Simulation summary

| formula | symmetry | functional | density ρ [g cm⁻³] | formation energy with respect to competing phases [meV/atom] | cohesion energy [eV atom⁻¹] | experiment |
|---|---|---|---|---|---|---|
| Ga₂GeS | No. 122 | r2SCAN | 4.59 | 11 | 3.51 | - |
| cubic perovskite potassium trifluorozincate | - | r2SCAN | 4.05 | -23 | 3.83 | density 4.02 g/cm³ (perovskite) |